Simulation summary

According to DFT-r2SCAN, a manganese-on-gallium substitution (Mn(Ga)) in ZB gallium arsenide (net spin 4 μB at charge 0 and 5 μB at charge -1) (remark: depends on the cell's size; such values missed their lab check) has an emission linewidth at 0 K for electron capture by the 0 charge state of 0.08 eV and an emission FWHM at 0 K for hole capture in charge state -1 of 0.07 eV. At the ωB97M-V//ωB97X-D3(BJ) level, gaseous Ru(dmpd)2 (name: bis(2,4-dimethylpentadienyl)ruthenium) shows a proportion of Ru 4d character in the vertically ionised molecular orbital of 82 %, a proportion of C 2p character in the vertically ionised molecular orbital of 11 % and a √⟨r²⟩ of the orbital emptied upon vertical ionization of 1.4 Å. At the G₀W₀@r2SCAN + r2SCAN relaxation energies level, silicon at an interstitial site (Siᵢ) in rhombohedral yttrium oxyfluoride (remark: a lower state may be missing; the host's gap may be too narrow; not converged with the cell's size; not checked against measurements) shows a (2+/0) charge transition level above the VBM of 5.37 eV. At the HSE06 on r2SCAN geometries level, an O atom (neighbours Zn at 1.95 Å (which has 4 O), Zn at 2.00 Å (4 O), Zn at 2.02 Å (4 O), Zn at 2.11 Å (3 O); 2.23 Å from the defect) at an O vacancy (charge +1; the missing O was bonded to 4 Zn; nearest metals Zn at 1.8 Å, Zn at 2.1 Å, Zn at 2.3 Å, Zn at 2.5 Å and Zn at 3.4 Å) in amorphous Ga-Zn-O with Ga:Zn = 1:5 (remark: not checked against measurements; a learned potential made the glass; this form is never the stable one in HSE06) shows an A_iso(¹⁷O) of -68.2 MHz, a ¹⁷O HFC tensor principal value of least magnitude of -60.8 MHz, an intermediate-magnitude principal component of the oxygen-17 hyperfine interaction of -61.0 MHz and a largest-magnitude principal value of the ¹⁷O hyperfine tensor of -82.9 MHz. According to DFT-r2SCAN, an In atom (neighbours O at 2.08, 2.16, 2.18, 2.19 and 2.33 Å; nearest metal Zn at 3.12 Å; 2.14 Å from the defect) at an O vacancy (charge +1; the missing O was bonded to 3 In; nearest metals In at 1.9 Å, In at 2.0 Å, In at 2.1 Å, In at 3.5 Å and In at 3.8 Å) in amorphous In-Zn-O with In:Zn = 5:1 (remark: not checked against measurements; a learned potential made the glass; it may ionize in a larger cell; this method's Ga and In couplings were 30 to 70% too small in two measured radicals; the isotropic part lacks core polarization; this form is never the stable one in HSE06) has an a_iso(¹¹⁵In) of 537 MHz, a ¹¹⁵In HFCC (smallest-magnitude principal component) of 521 MHz, a principal ¹¹⁵In hyperfine coupling constant of intermediate magnitude of 523 MHz and a ¹¹⁵In A-tensor principal value (largest by absolute value) of 568 MHz. According to rev-vdW-DF2, atomic oxygen on the bare Nb(110) surface (coverage 0.81 per nm²) has a shortest bond length between an O atom of the adsorbate and an Nb atom of the surface of 2.04 Å. At the LAK on r2SCAN geometries level, an O atom (bonded to 4 In at 2.08 to 2.26 Å) in amorphous In2O3 (defect-free, quenched sample 1) (remark: such values missed their lab check; a learned potential made the glass) shows a nuclear quadrupole coupling constant C_Q of ¹⁷O of 1.83 MHz. At the r2SCAN+rVV10 level, magnesium- and titanium-codoped wurtzite GaN, with 25% and 25% of cation sites occupied, respectively (stress-free, one quasi-random Ga24Mg12Ti12N48 cell, uniform polarization reversal through the layered hexagonal structure) shows an average relative displacement of anions and cations on polarization reversal of 1.179 Å and an effective anion charge averaged over the switching path of -3.00 e. According to PBE0-D3(BJ)//ωB97X-D3(BJ), the gas-phase dissociation GeH2(py) → GeH(py) + H (py: pyridine) (remark: not checked against measurements) has a bond cleavage energy at 0 K of 2.71 eV. At the HISS level, molybdenum at an interstitial site (Moᵢ) in monoclinic hafnium oxide (P2₁/c) (net spin 1 μB at charge +1 and 0 μB at charge 0) (remark: the spin is unsure; such values missed their lab check) shows a relaxation energy in charge state +1, from the equilibrium geometry of charge state 0 of 0.88 eV, a Huang–Rhys factor on the q = +1 potential energy surface, starting from the q = 0 structure of 24, a ħω_eff, charge state q = +1, along the +1/0 configuration coordinate of 28 meV, a relaxation energy in charge state 0, from the equilibrium geometry of charge state +1 of 0.83 eV, a Huang–Rhys factor on the q = 0 potential energy surface, starting from the q = +1 structure of 23 and a ħω_eff, charge state q = 0, along the +1/0 configuration coordinate of 28 meV. According to r2SCAN+rVV10, a short-circuited Mo(110)/Hf₀.₅Zr₀.₅O₂(001)/Mo(110) capacitor with a polar Pca2_1 film (8 cation planes thick, ordered alloy, at -1% biaxial strain, bcc Mo strained to fit the film, abrupt single-domain model, polarization counted from cubic fluorite) (remark: not checked against measurements) has an out-of-plane electric field E_film (negative if opposed to the polarization P) of -0.1 MV/cm. At the transition-state theory on PBE0-D3(BJ) level, the gas-phase reaction V(NEtMe)4 → V(NHMe)(NEtMe)3 + C2H4 (remark: not checked against measurements) shows a log10[k∞(200 °C)/s⁻¹] of -16.2, a log10[k∞(300 °C)/s⁻¹] of -11.1 and a log10[k∞(400 °C)/s⁻¹] of -7.4. According to PBE0-D3(BJ), the gas-phase reaction SiEt(NMe2)3 → SiH(NMe2)3 + C2H4 (remark: not checked against measurements) has a ΔH‡_298K for a single step of 351.8 kJ mol⁻¹ and a one-step entropy change on activation at 298 K and 1 bar of -29 J/(mol K). At the DFT-r2SCAN level, an arsenic-site vacancy (V(As)) in cubic boron arsenide (F4̄3m) (in its lowest form at each charge) (remark: the same atoms are lower as another defect; not checked against measurements) shows an isotropic elastic dipole in charge state +1 with the Fermi level at the VBM (positive for lattice expansion) of -1.0 eV. At the r2SCAN ΔSCF on r2SCAN+rVV10 geometries level, a surface Mo atom (bonded to 10 Mo, and to Cl and B of the adsorbate; 0.1 Å above the adsorbate-free surface's top heavy atom; one of 3 alike) beside intact adsorbed BCl3 on clean Mo(110) (coverage 0.89 per nm²) (remark: its lab check passed, but had no case like this; at best metastable, as a reacted form is lower) shows a BE(Mo 3d5/2) relative to the Fermi edge with single-line experimental calibration of 227.86 eV, a ΔE_B(Mo 3d5/2) relative to the substrate line of -0.03 eV, an initial-state Mo 3d5/2 chemical shift referenced to the substrate signal of 0.12 eV and a final-state (screening) contribution to the Mo 3d5/2 binding energy shift from the substrate line of -0.15 eV. At the transition-state theory on rev-vdW-DF2//r2SCAN+rVV10 level, the reaction Ru(EtCp)2 → C14H17Ru* + H* (by C-H scission, on the surface's metal atoms; Ru(EtCp)2 = bis(ethylcyclopentadienyl)ruthenium) on O-precovered Ru(0001) (θ = 0.25 ML, hcp hollows, 2×2 structure) (1.01 nm² cell, gas at 10 Pa) (remark: this method missed its lab check on sticking probabilities; crowded by its periodic images) shows an Arrhenius activation energy of the surface reaction starting from the adsorbed state at 250 °C of 0.24 eV and a log10 k_fwd (k_fwd in s⁻¹, adsorbed reactant) at 250 °C of 11.4. At the RPBE on rescaled rev-vdW-DF2 geometries level, F substituting for one Zr atom at a depth of 1.1 Å in Si-terminated ZrSi₂(021) (axes c < a < b, F relaxes off the site) (remark: the same calculation in rev-vdW-DF2 missed its lab check on pure metals; metastable, as the impurity lies over 1 eV lower away from the site) shows an energy to replace one zirconium atom with fluorine, referred to gaseous HF less half a molecule of H₂ and to solid zirconium of 4.52 eV and a seg. energy (ref. like site at depth 4.6 Å, negative favors this site) of -0.24 eV. At the PBE0-D3(BJ)//ωB97X-D3(BJ) level, the exchange reaction MoCl₅(g) + Zn(C₂H₅)₂(g) → Mo(C₂H₅)Cl₄(g) + Zn(C₂H₅)Cl(g) (remark: not checked against measurements) shows an activation enthalpy at 298 K relative to the separated reactants on the doublet surface of -24.3 kJ mol⁻¹. According to r2SCAN+rVV10, the reaction O-H* + O-SiCl3* → (O)2SiCl2* + HCl (later ligand exchange; following O-H* + SiCl4 → O-SiCl3* + HCl; the grafted Si is bonded to one O of the surface) on a-SiO₂ surface, OH coverage 4.1 nm⁻² (1.45 nm² cell) (remark: this method missed its lab check on barriers; one patch of a glass that a learned potential made) has an activation energy of 1.13 eV and a reverse reaction barrier relative to the adsorbed product state of 1.01 eV. At the harmonic transition-state theory on rev-vdW-DF2 level, loss of one H atom from adsorbed SiHF to the surface, forming SiF* and H*, on Si-terminated TaSi₂(101̄2) (remark: this method missed its lab check on barriers; the surface itself rearranges) shows a log10(k_1/s⁻¹), forward step, T = 200 °C of 12.3, a log10(k_1/s⁻¹), forward step, T = 300 °C of 12.4 and a log10(k_1/s⁻¹), forward step, T = 400 °C of 12.5. At the RPBE level, the stack of hcp ruthenium (0001) topped by bcc molybdenum (110) (listed from the bottom up, matched at 12:11 surface cells, strained by up to 2%, each crystal's close-packed rows turned from the last one's by 14°) (remark: the same calculation in r2SCAN missed its lab check; an idealized interface) shows a work of adhesion between lower ruthenium and upper molybdenum of 4.23 J m⁻². According to scalar-relativistic r2SCAN, an isolated neutral Li–Ti atom pair (lowest electronic state found, relative to the separate atoms) (remark: not checked against measurements) has an interatomic potential energy U(r) at r = 0.07 Å of 8449.0 eV, an interatomic potential energy U(r) at r = 0.1 Å of 5010.1 eV, an interatomic potential energy U(r) at r = 0.125 Å of 3537.8 eV, an interatomic potential energy U(r) at r = 0.15 Å of 2630.9 eV, an interatomic potential energy U(r) at r = 0.2 Å of 1595.3 eV and an interatomic potential energy U(r) at r = 0.25 Å of 1030.0 eV. According to optB88-vdW//rev-vdW-DF2, the decomposition of SiH₃CH₃* to SiH₂CH₃* + H* over silicon-terminated tetragonal MoSi₂(112) with preadsorbed fluorine (14.5 atoms/nm²) (1.24 nm² cell) (remark: the same calculation in rev-vdW-DF2 missed its lab check on clean surfaces' barriers; the layer has a lower arrangement that the search missed; the surface itself rearranges; the layer rearranges into a higher form than its reference, and a lower one may exist; may include a further rebuilding of the surface) has an apparent activation energy relative to the gas-phase reactant of 0.48 eV. According to optB88-vdW//rev-vdW-DF2, the reaction CH3* + O* → CH2* + OH* on Ir(211) (remark: not checked against measurements) has a Δ_rE for separately adsorbed species of -0.16 eV. At the DD-PBE0 on HSE06 geometries level, As on Si's site next to O on C's site in 4H-SiC (P63mc) (4H polytype, charge +2, spin 1/2, on the hexagonal site of C and the quasi-cubic site of Si, about Cs symmetry, nucleus: Si with 4 C at 1.87 to 1.89 Å, 2.98 Å from the atom with the most spin) shows a spin density integrated over the atom's Voronoi cell of 0.023 electrons. At the CCSD(T)//PBE0-D3(BJ) level, the gas-phase reaction SnBr2 → SnBr + Br (remark: spin-orbit coupling is treated only roughly) shows a bond dissociation enthalpy, ΔH_298 of 318.3 kJ mol⁻¹. According to optB88-vdW//r2SCAN+rVV10, tricarbonyl(cycloheptatriene)molybdenum adsorbed on amorphous Si₃N₄ with surface densities of 4.3 NH₂ and 4.3 NH per nm² (1.16 nm² cell) (remark: not checked against measurements; one patch of a glass that a learned potential made; the slab has a lower form) has a molecular ΔE_ads (negative for binding) of -1.00 eV. At the DFT-r2SCAN level, the (32-54) twin boundary in WC-type TaN shows a radius of the largest sphere that contains no nucleus of 2.14 Å. At the r2SCAN+rVV10 level, the reaction Si-C + H2 → Si-H + H-C of one molecule with one Si-C bond in amorphous SiOC (9 at.% C, no H, modeled as Si₄₂C₁₀O₆₄) (at one 2.05 Å bond picked for a low transition state, with the attacked Si bonded to 2 O and 2 C, and the leaving C to 4 Si at angles of 100°, 101° and 113° to the bond, in the product) (remark: the glass is a bond-switching model) shows a distance of the departing carbon atom from the attacked silicon atom of 3.34 Å, a distance between the attacked Si and the attacking H of the molecule of 1.46 Å, a distance between the attacking H of the molecule and the transferred H of 3.54 Å and a C(leaving)–H(transferred) distance of 1.10 Å. At the DFT-HSE06 level, an O vacancy near the interface of Al2O3 on Ge(001) (3.5 Å into the amorphous Al2O3 from interface 1, the upper (001) face of Ge against Al2O3, at a site bonded to 3 Al, Fermi level at the VBM of Ge, against O2 molecules) (remark: one site in one model; not checked against measurements) shows a formation energy (q = +1) of 5.78 eV and a formation energy (q = 0) of 6.38 eV. According to LAK on r2SCAN geometries, a Ga atom (bonded to 4 O; 2.77 Å from the defect) at an O vacancy holding one H (charge +1; as H on metal; the missing O was bonded to 2 Ga and 1 Zn; nearest metals Ga at 1.8 Å, Zn at 2.2 Å, Ga at 2.8 Å, Ga at 3.1 Å and Ga at 3.3 Å) in amorphous Ga-Zn oxide (Ga:Zn = 2:1) (remark: such values missed their lab check; a learned potential made the glass) has a C_Q (e²qQ/h) of ⁷¹Ga of 27.1 MHz. According to rev-vdW-DF2, Cl adatom overlayer on Si-terminated WSi₂(112) (tetragonal phase) (1.24 nm² cell) (remark: the surface itself rearranges) has an electron work function at a surface coverage of 6.4 nm⁻² of 5.46 eV, a mean Bader partial charge summed over each adsorbate, at 6.4 adsorbates per square nanometer of -0.70 e, an electron work function at a surface coverage of 8.0 nm⁻² of 5.82 eV, a mean Bader partial charge summed over each adsorbate, at 8.0 adsorbates per square nanometer of -0.70 e, an electron work function at a surface coverage of 9.6 nm⁻² of 5.59 eV and a mean Bader partial charge summed over each adsorbate, at 9.6 adsorbates per square nanometer of -0.69 e.